Simulation summary

compound & space group & system & theory & remark & result \\
\hline
rhombohedral lanthanum aluminum oxide & - & strontium substituting for lanthanum ($\mathrm{Sr_{La}}$), minimum-energy configuration at every charge state & HSE06 & not checked against measurements & (0/-) defect level above the top of the valence band 0.22 eV \\
an O vacancy near the interface of Al2SiO5 on GaN(0001) & - & 1.1 Å into the amorphous Al2SiO5 from interface 2, the N face, (000-1), of GaN against Al2SiO5, at a site bonded to 2 Al + 1 Si & HSE06 & one site in one model; shallow levels aren't counted; a lower structure may be missing & preferred charge state in the p-type limit (Fermi level at the GaN VBM) 2 e; lowest-energy charge state with the Fermi level at the GaN CBM 0.00 e \\
CH$_3$CH$_2$I* → CH$_2$CH$_2$I* + H* on Mo(110) already carrying 3.6 × 10¹⁴ PF$_3$/cm² & - & cell cross-section 1.12 nm^2 & rev-vdW-DF2 & the saddle is mainly another motion than the bond's breaking; further bonds break past the saddle & transition-state C–H bond length for the bond being broken 1.12 Å; ν‡ (magnitude of the imaginary frequency, fixed slab) 107 1/cm; q$_{Bader}$(ads) at the TS -0.20 e; ΔZPE‡ (forward) -0.08 eV \\
2H-WS2 & P63/mmc & interstitial H, net spin 1 μB at charge 0 and 0 μB at charge -1 & HISS & such values missed their lab check & relaxation energy in charge state 0, from the equilibrium geometry of charge state -1 0.12 eV; S$_{HR}$ in charge state 0, from the geometry of charge state -1 5.9; effective phonon frequency ħΩ for charge state 0 in the 0/-1 configuration coordinate diagram 20 meV; relaxation energy in charge state -1, from the equilibrium geometry of charge state 0 0.15 eV; S$_{HR}$ in charge state -1, from the geometry of charge state 0 6.4; effective phonon frequency ħΩ for charge state -1 in the 0/-1 configuration coordinate diagram 23 meV \\
the reaction SiBr3CH3* → SiBr2CH3* + Br* on Si-terminated ZrSi2(021) (axes c < a < b) & - & - & r2SCAN+rVV10//rev-vdW-DF2 & not checked against measurements & reaction energy with each species adsorbed separately -1.86 eV \\
gallium(III) arsenide (GaAs) & #216 & Cr_Ga at the perfect screw dislocation, Burgers vector 1/2⟨110⟩, line along ⟨110⟩, core structure: glide set, reconstructed with a double period, one defect per 16.0 Å of line & dielectric-dependent r2SCAN hybrid on r2SCAN geometries & the same calculation in r2SCAN missed its lab check in Si & segregation energy to the dislocation for charge state -1, sign chosen so that positive means attraction 1.12 eV \\
F-terminated m-HfO$_2$($\bar{1}$11) (18.3 F nm⁻²) & - & C atom (bonded to O and Co; C-O 1.17 Å, C-Co 1.72 Å) of intact adsorbed dicobalt hexacarbonyl tert-butylacetylene, at a coverage of 0.76/nm² & r2SCAN ΔSCF on r2SCAN+rVV10 geometries & not checked against measurements; the surface is metastable, as it has a lower form; a bond of the surface opens; less sure, as electrons probably drifted into a level that the hole pulls down & core-level C 1s binding-energy shift (relative to C bonded to O and Co in gaseous CCTBA) 0.12 eV; final-state (screening) part of the C 1s shift (relative to C bonded to O and Co in gaseous CCTBA) -1.27 eV \\
non-crystalline In-Ga oxide of metal composition In:Ga = 3:1 & - & O atom (bonded to 2 In and 2 Ga; 3.26 Å from the defect) at an O vacancy (charge 0; the missing O was bonded to 2 In and 1 Ga; nearest metals In at 1.6 Å, Ga at 1.6 Å, In at 2.3 Å, In at 3.2 Å and Ga at 3.5 Å) & HSE06 on r2SCAN geometries & such values missed their lab check; a learned potential made the glass & ¹⁷O quadrupole coupling constant (C_Q) 2.83 MHz \\
non-crystalline In-Ga oxide of metal composition In:Ga = 1:1 & - & O atom (neighbours Ga at 1.89 Å (which has 5 O), Ga at 1.89 Å (5 O), In at 2.17 Å (6 O)), undefected host, quenched structure no. 8, broadening width 1 eV, energies corrected to reproduce the experimental peak in ZnO & r2SCAN with a full core hole & such values missed their lab check; a learned potential made the glass & oxygen K-edge photoabsorption onset (defined by σ reaching 0.25 Mb) 531.79 eV; center of gravity of the O K-edge absorption from 528 to 548 eV 538.92 eV; energy of the 1st of 3 peaks in the oxygen K-edge X-ray absorption spectrum 533.4 eV; O K-edge XAS peak position (peak 2 of 3) 536.9 eV; E$_{peak}$ (O K-edge absorption, peak 3 of 3) 541.2 eV \\
Ge(110):H with one H on every top-layer Ge atom, after uptake of 1.5 HCl per nm² & - & 1.36 nm^2 surface supercell & r2SCAN+rVV10 & a rebuilt layer, which a real surface needn't reach; this method missed its lab check on level shifts & change in vacuum level on surface modification, aligned to the potential in the slab interior 0.44 eV \\
the reactant complex of the gas-phase abstraction NbH3Cp2 + CH3 → NbH2Cp2 + CH4 & - & doublet & PBE0-D3(BJ)//ωB97X-D3(BJ) & not checked against measurements & relative enthalpy ΔH at 298 K (isolated reactants taken as zero) -6.2 kJ/mol \\
bare GaN(10$\bar{1}$0) surface & - & surface Ga atom (bonded to 3 N, and to C of the adsorbate; 0.1 Å below the adsorbate-free surface's top heavy atom) beside intact adsorbed hexafluoroacetylacetone (enol), at a coverage of 1.01/nm² & HSE06 ΔSCF on r2SCAN+rVV10 geometries & its lab check passed, but had no case like this; its calibration, in a metal, may not carry over; at best metastable, as a reacted form is lower & binding energy E$_b$ of the gallium 2p3/2 level with respect to the vacuum level of the surface without adsorbates (calibrated to one measured line) 1122.25 eV \\
oxidative addition Ni(CO)$_3$(g) + HBr(g) → NiHBr(CO)$_3$(g) & - & - & PW6B95-D3(BJ) on a saddle from the learned potential OrbMol-v2 & not checked against measurements; DFT didn't confirm this saddle & saddle-point electronic energy relative to the reactant asymptote on the singlet PES (step 2 of 2) 32.9 kJ/mol \\
Zn_4 on O-terminated TiN(111), O filling every site of the next N layer & - & lowest total energy among the structures sampled, no cluster-surface reaction & r2SCAN+rVV10 & this method missed its lab check; a larger cell may hold a lower, longer shape; an idealized termination & binding energy per atom relative to isolated adatoms (positive = bound) 0.83 eV; dissociation energy for loss of one atom as an isolated adatom 0.96 eV; energy per metal atom referenced to the bulk phase of the metal 0.69 eV; average binding energy per atom of the supported cluster, free-atom reference (positive = bound) 0.99 eV; fragmentation energy into adsorbed clusters of 2 and 2 atoms 1.03 eV \\
barium tin oxide (BaSnO$_3$) & #221 & mode I cleavage on (100), perovskite (cubic), layer spacing 2.07 Å at the cut, mixed Ba–O and Sn–O terminations on the two sides & PBEsol on rescaled r2SCAN geometries & not checked against measurements & σ$_{max}$ of the rigid traction–separation curve (estimated at the r²SCAN peak position) 18.0 GPa \\
the gas-phase reaction HfPh(OMe)3 → Hf(OMe)3 + Ph & - & - & a collision-limit estimate on CCSD(T)//PBE0-D3(BJ) & not checked against measurements & upper bound on log10(k∞/s⁻¹) at 200 °C -20.8; upper bound on log10(k∞/s⁻¹) at 300 °C -13.7; upper bound on log10(k∞/s⁻¹) at 400 °C -8.7 \\